Task: estimate the r2SCAN+rVV10 result for polar orthorhombic (Pca21) HfO2 with Y on 6.25% of the cation sites and compensating vacancies on 1.56% of the O sites ((001) film at +1% biaxial strain, one quasi-random Hf30Y2O63 cell).
Answer: effective coordination number of Y 6.3, d_mean(Y), bond length 2.264 Å, effective coordination number of Hf 6.6, d_mean(Hf), bond length 2.136 Å, effective coordination number of O 3.4 and d_mean(O), bond length 2.140 Å

Q: What does r2SCAN+rVV10 give for polar Pca2₁ Hf0.5Zr0.5O2 containing Y on 6.25% of cation sites together with compensating O-site vacancies on 1.56% of O sites (in-plane lattice fixed to the polar phase's (001) plane at 0% biaxial strain, most stable orientation of this phase, one Hf15Zr15Y2O63 special quasirandom structure)?
A: The effective coordination number of Y is 6.4, the d_mean(Y), bond length is 2.257 Å, the effective coordination number of Hf is 6.7, the d_mean(Hf), bond length is 2.131 Å, the effective coordination number of Zr is 6.6 and the d_mean(Zr), bond length is 2.142 Å.